{"compound": "pristine (110) facet of Cu", "system": "ordered monolayer of the carboxylic acid C19H38O2 (R-COOH → RCOO* + ½ H2, R = octadecyl), surface density 4.46 molecules per nm², 2 in each cell", "method": "rev-vdW-DF2", "remark": "this kind of calculation missed its lab check; such changes were mostly too negative; a thicker slab binds a little more weakly", "Φ_coated − Φ_uncoated [eV]": -0.35}
{"compound": "CH3OH* → CH2OH* + H* on Ru(0001) already carrying 2.0 × 10¹⁴ CH2CHCHCH2/cm²", "system": "simulation cell of 1.02 nm² in the surface plane", "method": "optB88-vdW//rev-vdW-DF2", "remark": "the same calculation in rev-vdW-DF2 missed its lab check on clean surfaces' barriers; any barrier to entering the layer is left out", "ETS − E(gas-phase reactant) [eV]": 0.15}
{"compound": "orthorhombic antipolar HfO2 (space group No. 61, Pbca) containing calcium on 3.12% and niobium on 6.25% of its cation sites", "system": "fully relaxed, single Hf29Nb2CaO64 SQS", "method": "r²SCAN+rVV10", "effective coordination number of O": 3.4, "d_mean(O), bond length [angstrom]": 2.126}
{"compound": "Ga7AlAs8", "space_group": "F-43m", "system": "P on Ga's site, an ordered alloy, on the 4a site with 4 As neighbours at a mean 2.46 Å", "method": "r2SCAN", "Q_Bader(P), q = +2 [e]": -0.12, "Q_Bader(P), q = +1 [e]": -0.05, "Q_Bader(P), q = 0 [e]": 0.01}
{"compound": "the aqueous cleavage of the Si-O bond of SiF3-OSiH3 (a cluster model of SiO2) by F⁻", "system": "6 further explicit waters, etchant at 1 mol/L, associative path", "method": "r²SCAN-D4/SMD//B3LYP-D4", "remark": "this method missed its lab check", "Gibbs energy of activation at 25 °C taken as the largest increase from the reactants or any preceding minimum [kJ mol⁻¹]": 30.1, "log10 k (Eyring, per bond, k in s⁻¹, 25 °C, 1 M etchant)": 7.5}
{"compound": "Hf0.5Zr0.5O2 (polar orthorhombic Pca2₁) doped with Sr on 6.25% of the cation sublattice and charge-balanced by vacancies on 3.12% of O sites", "system": "uniform switching with polar-spacer interchange, (111) film, ε_biax = -2%, one quasirandom Hf15Zr15Sr2O62 cell", "method": "HSE06 on r²SCAN+rVV10 geometries", "calculated Eg (at the transition state) [eV]": 5.18}
{"compound": "reaction Ni(tmeda)Cl2(g) + 8/3 SiH3CH3(g) → NiSi2(s) + tmeda(g) + 2/3 SiHCl3(g) + 4/3 C2H4(g) + 5 H2(g)", "system": "tmeda: tetramethylethylenediamine", "method": "rev-vdW-DF2", "remark": "this method missed its lab check, putting depositions too far uphill", "ΔE_rxn (electronic) [eV]": 0.09, "Gibbs free energy of reaction at 200 °C and 1 bar partial pressure of each gas [eV]": -2.85, "Gibbs free energy of reaction at 300 °C and 1 bar partial pressure of each gas [eV]": -3.36, "Gibbs free energy of reaction at 400 °C and 1 bar partial pressure of each gas [eV]": -3.87}
{"compound": "an O vacancy with added H and OH near the interface of nitrided SiO2 on the polar faces of 4H-SiC", "system": "0.9 Å into the amorphous SiO2 from interface 1, the Si face, (0001), of 4H-SiC against nitrided SiO2", "method": "HISS", "remark": "one site in one model; shallow levels aren't counted; a lower structure may be missing", "stable charge state at the VBM of 4H-SiC [e]": 2, "stable defect charge in the n-type limit (EF = E_CBM) of 4H-SiC [e]": 0.00}
{"compound": "Ga2O3 with an amorphous structure", "system": "Ga atom (bonded to 5 O; 2.70 Å from the defect) at interstitial H (charge +1; as a hydroxyl; nearest metals Ga at 2.4 Å, Ga at 2.4 Å, Ga at 2.5 Å, Ga at 2.5 Å and Ga at 2.6 Å)", "method": "r2SCAN", "remark": "not checked against measurements; a learned potential made the glass; without the cell's charged background, about 0.2 eV higher per unit of positive charge; with the core hole its sign may differ", "Ga 1s BE shift (initial state only) vs. mean Ga BE of the defect-free film [eV]": 0.30, "defect-induced initial-state shift in the Ga 1s binding energy of the same atom [eV]": 0.23}
{"compound": "pristine tungsten (110) substrate", "system": "surface W atom (bonded to 10 W, and to Si of the adsorbate; 0.1 Å above the adsorbate-free surface's top heavy atom) beside the adsorbed product of the step SiH3(NiPr2) → SiH3* + NiPr2*, adsorbed at an areal density of 0.88/nm²", "method": "PBEsol ΔSCF on r²SCAN+rVV10 geometries", "remark": "its lab check passed, but had no case like this; the product may have lower forms", "W 4f7/2 binding energy (referenced to the Fermi level, calibrated to one measured line) [eV]": 31.09, "XPS chemical shift of W 4f7/2 from the substrate component [eV]": -0.30}
{"compound": "gaseous InMe(Me-amd)", "system": "name: (N,N'-dimethylacetamidinato)(methyl)indium", "method": "binary-encounter-Bethe (BEB) theory on G0W0 levels//ωB97X-D3(BJ)", "remark": "not checked against measurements", "Maxwellian-averaged ionization rate coefficient at an electron temperature of 2 eV [m³/s]": 1.4e-15, "Maxwellian-averaged ionization rate coefficient at an electron temperature of 3 eV [m³/s]": 7.9e-15, "Maxwellian-averaged ionization rate coefficient at an electron temperature of 5 eV [m³/s]": 4e-14, "Maxwellian-averaged ionization rate coefficient at an electron temperature of 10 eV [m³/s]": 1.8e-13}
{"compound": "Si3Ge (P-4m2) with Zn on 2.08% of the Si sites (7.5×10²⁰ cm⁻³)", "system": "ordered alloy, periodic array of neutral dopants, site beside 2 Si and 2 Ge, at the undoped r2SCAN lattice, site symmetry mm2, no spin-orbit coupling", "method": "HSE06 on r²SCAN geometries", "remark": "not checked against measurements; another form is close in energy, and other methods may prefer it; unreliable, as the coarse k-mesh may polarize the carriers falsely", "total spin moment per impurity [Bohr magnetons]": 0.47, "on-site magnetic moment of zinc [Bohr magnetons]": 0.03, "magnetic moment on the neighbours of Zn [Bohr magnetons]": 0.12}
{"compound": "amorphous indium gallium zinc oxide with an atomic ratio of In:Ga:Zn = 1:1:4", "system": "O atom (bonded to 1 Ga and 3 Zn; 3.68 Å from the defect) at an O vacancy (charge 0; the missing O was bonded to 3 Zn; nearest metals Zn at 1.6 Å, Zn at 1.7 Å, Zn at 2.1 Å, Zn at 3.0 Å and Zn at 3.0 Å)", "method": "HSE06 on r²SCAN geometries", "remark": "such values missed their lab check; a learned potential made the glass", "electric quadrupole coupling constant C_Q of the O-17 nucleus [MHz]": -2.95}
{"compound": "clean a-Al2O3", "system": "ligand transfer O* + TiF4 → O-TiF3* + F*, which hands F to a top Al atom (originally bonded to 3 O), lateral cell area of 1.11 nm²", "method": "transition-state theory on rev-vdW-DF2//r²SCAN+rVV10", "remark": "not checked against measurements; a higher saddle may lie on the way; one patch of a glass that a learned potential made", "log10 of the unimolecular rate constant in s⁻¹ at 150 °C, adsorbed state to transition state": 6.5, "log10 of the unimolecular rate constant in s⁻¹ at 250 °C, adsorbed state to transition state": 7.6, "log10 of the unimolecular rate constant in s⁻¹ at 350 °C, adsorbed state to transition state": 8.4}
{"compound": "monoclinic ZrO2", "system": "Cl_{O}-V_{O} associate, charge -1, on the O site with 3 Zr at 2.05 to 2.16 Å, atom: Zr with 5 O at 2.13 to 2.34 Å and 1 Cl at 2.43 Å, 2.1 Å from the defect", "method": "HSE06 ΔSCF on r²SCAN geometries", "remark": "such values missed their lab check, which had only other elements", "change in zirconium 3d binding energy from its perfect-crystal value [eV]": -3.29}
{"compound": "a-InGaZnO4 obtained at a quenching rate of 270 K ps⁻¹", "system": "Zn atom (bonded to 4 O; to 3 O without the defect; 3.43 Å from the defect) at an O vacancy with one H 4.0 Å away (charge -1; as H on metal; the missing O was bonded to 2 In and 1 Ga; the metals nearest to the vacant site are Zn at 1.7 Å, In at 2.0 Å, In at 2.5 Å, Zn at 3.0 Å and Ga at 3.5 Å)", "method": "r2SCAN", "remark": "such values missed their lab check; a learned potential made the glass; it may ionize in a larger cell; metals trap two of the electrons, and in HSE06 such forms are almost never as stable as charge +1", "⁶⁷Zn quadrupolar coupling constant C_Q [MHz]": -24.1, "asymmetry ηQ of the quadrupole coupling tensor": 0.75}
{"compound": "bare TiN(111), ending in Ti", "system": "surface Ti atom (bonded to 3 N, and to O and Ru of the adsorbate; 0.2 Å above the adsorbate-free surface's top heavy atom) beside reacted RuO4 (split into Ru (on Ti) and 4 × O (on Ti)), coverage 1.08 per nm²", "method": "r²SCAN+rVV10", "remark": "other products may be lower", "smallest bonded Ti–N distance [angstrom]": 2.09, "longest Ti–N bond [angstrom]": 2.26, "bond length between surface Ti and adsorbate O [angstrom]": 2.00, "bond length between surface Ti and adsorbate Ru [angstrom]": 2.43}
{"compound": "alpha-quartz GeO2", "space_group": "P3121", "system": "P on Ge's site next to a vacancy of Ge, charge -1, atom: O with 1 P at 1.47 Å, 1.5 Å from the defect", "method": "PBEsol ΔSCF on r²SCAN geometries", "remark": "such values missed their lab check", "change in oxygen 1s binding energy from its perfect-crystal value [eV]": -2.01}
{"compound": "amorphous indium gallium zinc oxide with an atomic ratio of In:Ga:Zn = 1:3:2", "system": "O atom (bonded to 2 Ga and 2 Zn; 3.40 Å from the defect) at an O vacancy holding two H (charge +2; as one H on metal and a hydroxyl; the missing O was bonded to 2 Ga and 2 Zn; nearest metals Zn at 1.5 Å, Ga at 1.9 Å, Zn at 2.2 Å, Ga at 2.3 Å and Ga at 3.3 Å)", "method": "HSE06 on r²SCAN geometries", "remark": "such values missed their lab check; a learned potential made the glass", "electric quadrupole coupling constant C_Q of the O-17 nucleus [MHz]": 2.37}
{"compound": "Si2H6 on the Si-terminated (110) surface of Mo3Si precovered with 5.9 I/nm²", "system": "simulation cell of 1.35 nm² in the surface plane", "method": "r²SCAN+rVV10//rev-vdW-DF2", "remark": "the same calculation in rev-vdW-DF2 missed its lab check on clean surfaces; it may split as it lands", "Ead (negative = bound) [eV]": -0.28}
{"compound": "OH⁻ attack on a Ti(OH)F2-OTi(OH)3 cluster representing TiO2 with Ti–O bond rupture in aqueous medium", "system": "hydrolytic pathway, 1 M etchant, 3 added explicit waters", "method": "ωB97M-V/SMD//B3LYP-D4", "remark": "this method missed its lab check; the metal has fewer neighbors than in many solids, so may react far more easily than its film; the metal may hold too few waters; ωB97M-V's barriers on metals are below measured ones; forms with a further bridge, which can be much lower, were left out", "Gibbs energy of activation at 25 °C taken as the largest increase from the reactants or any preceding minimum [kJ mol⁻¹]": 37.3, "log10 k (Eyring, per bond, k in s⁻¹, 25 °C, 1 M etchant)": 6.3}
{"compound": "a regular Si-O bond near the interface of SiO2 on Si0.5Ge0.5(001) strained to Si", "system": "0.8 Å into the amorphous SiO2 from interface 1, total charge 0, reaction: Si-O + H2 → Si-H + H-O", "method": "r²SCAN+rVV10 + transition-state theory with a kT/h prefactor", "remark": "one path at one site in one model; not checked against measurements", "log10(kf/s⁻¹) with zero-point energy correction at 125 °C": -27.4, "log10(kf/s⁻¹) with zero-point energy correction at 400 °C": -10.7, "log10 k_−1 (k_−1 in s⁻¹, reverse step, ZPE-corrected) at 125 °C": 5.4, "log10 k_−1 (k_−1 in s⁻¹, reverse step, ZPE-corrected) at 400 °C": 8.7}
{"compound": "amorphous In-Zn oxide (In:Zn = 2:1)", "system": "In atom (neighbours O at 2.09, 2.12, 2.15, 2.21 and 2.28 Å; nearest metal Zn at 3.25 Å; 2.61 Å from the defect) at interstitial H (charge +1; as a hydroxyl; nearest metals In at 2.6 Å, In at 2.6 Å, In at 2.6 Å, In at 2.7 Å and Zn at 2.8 Å)", "method": "r2SCAN", "remark": "not checked against measurements; a learned potential made the glass; includes a lasting rearrangement of the glass; without the cell's charged background, about 0.2 eV higher per unit of positive charge; with the core hole its sign may differ", "In 1s BE shift (initial state only) vs. mean In BE of the defect-free film [eV]": 0.61, "defect-induced initial-state shift in the In 1s binding energy of the same atom [eV]": 0.50}
{"compound": "aqueous cleavage of the Sn-O bond of Sn(CH3)2(OH)-OSn(OH)2CH3 (a cluster model of a tin-oxo resist) by HF with H3O⁺", "system": "extra explicit H2O: 3, etchant: 1 mol/L, preassociated, pathway: metal binds incoming ligand first", "method": "ωB97M-V/SMD//B3LYP-D4", "remark": "this method missed its lab check; the change with temperature is unreliable; a lower path may exist; the metal has fewer neighbors than in many solids, so may react far more easily than its film; the metal may hold too few waters; ωB97M-V's barriers on metals are below measured ones; forms with a further bridge, which can be much lower, were left out", "Gibbs energy of activation at 80 °C taken as the largest increase from the reactants or any preceding minimum [kJ mol⁻¹]": 30.1, "common logarithm of the transition-state theory (TST) rate per bond per second with 1 molar pre-associated etchant at 80 °C": 8.4}
{"compound": "Si dangling bond (backed by two Si and one O) with added OH near the interface of SiO2 on Si0.75Ge0.25(001) strained to Si", "system": "distance from interface 2 into the Si0.75Ge0.25: 0.8 Å", "method": "r2SCAN", "remark": "one site in one model; the site was built around H, so may be tight; a lower structure may be missing; not checked against measurements", "OH-radical binding energy (bound if >0), q = 0 before and after binding [eV]": 4.54, "E_bind (> 0 for bound) with respect to free OH•, EF at VBM(Si0.75Ge0.25) [eV]": 4.48, "OH binding energy vs. the free radical, positive when bound, EF at Si0.75Ge0.25 mid-gap [eV]": 4.54, "OH dissociation energy to the free OH radical, Fermi level at the conduction-band edge of Si0.75Ge0.25 [eV]": 4.54}
{"compound": "clean In-adatom InN(0001)-(2×2) surface", "system": "reaction N2H4(g) → NH2* + NH2* (dissociative adsorption; NH2 goes to the In rest atom and NH2 to the In adatom) at an adatom and the nearest rest atom (bare In and bare In), 1.30 nm² slab cell", "method": "r²SCAN+rVV10", "smaller of the two new nitrogen–indium bond lengths in the product structure [angstrom]": 2.20, "interatomic distance of the longer of the two new N-In bonds after the reaction [angstrom]": 2.25}
{"compound": "GaN", "system": "In_{Ga}-V_{Ga} associate, charge -2, spin 1/2, about Cs symmetry, nucleus: Ga with 4 N at 1.93 to 1.96 Å, 3.02 Å from the atom with the most spin", "method": "DD-PBE0 on HSE06 geometries", "nuclear quadrupole coupling constant (NQCC) of gallium-69 [MHz]": -5.04, "N↑ − N↓ in the atom's Voronoi cell [electrons]": -0.002}
{"compound": "wurtzite ZnO with 8.33% Cd on the cation sublattice", "system": "(0001) thin film under -3% biaxial strain, one quasirandom Zn44Cd4O48 supercell", "method": "r²SCAN+rVV10", "remark": "this method missed its lab check", "high-frequency dielectric constant perpendicular to the c axis": 4.57, "electronic contribution-only relative permittivity ε∞,33, 3 ∥ c": 4.81}
{"compound": "a-In-Zn-O (cation ratio In:Zn = 1:1)", "system": "In atom (bonded to 6 O at 2.10 to 2.32 Å), quenched, defect-free, sample ID 5", "method": "r²SCAN with semicore states", "remark": "such values missed their lab check, which had only other elements; a learned potential made the glass", "quadrupole coupling constant C_Q of ¹¹⁵In [MHz]": 172}
{"compound": "water-induced Si–O bond scission in aqueous Si(OSiH3)(OH)2-OSiH3 (a molecular model of SiO2)", "system": "1 further explicit water, in pure water, associative path", "method": "LC-ωPBE-D3(BJ)/SMD//B3LYP-D4", "remark": "this method missed its lab check; the change with temperature is unreliable", "common logarithm of the transition-state theory (TST) rate per bond per second in pure water at 80 °C": -5.1, "common logarithm of the transition-state theory (TST) rate per bond per second in pure water at 160 °C": -3.5}
{"compound": "elementary step Ni(CH3N(CH3)CH2C(CH3)O)_ad → Ni_ad + CH3N(CH3)CH2C(CH3)O_ad on aluminum-terminated NiAl(100)", "method": "harmonic transition-state theory on RPBE//rev-vdW-DF2", "remark": "an earlier saddle may be higher", "lg(k_fwd/s⁻¹) at 200 °C": 5.6, "lg(k_fwd/s⁻¹) at 300 °C": 6.7, "lg(k_fwd/s⁻¹) at 400 °C": 7.5, "base-10 logarithm of the per-site reverse rate constant in s⁻¹ at 300 °C and unit coverages": 4.4}
{"compound": "substrate-free film of 10 cation layers cut parallel to (0001) from a wurtzite-type ZnO crystal (P63mc)", "system": "2×2 cell, 1 O²⁻ added on the positive face and 1 O²⁻ removed from the negative face per 36 Å² cell", "method": "r²SCAN+rVV10", "remark": "not checked against measurements; the relaxation didn't fully converge", "percentage change from bulk in the separation of cation layers 7 and 8 (labelled from the positively polarised face) [%]": 0.3, "percentage change from bulk in the separation of cation layers 8 and 9 (labelled from the positively polarised face) [%]": 0.2, "percentage change from bulk in the separation of cation layers 9 and 10 (labelled from the positively polarised face) [%]": 0.2}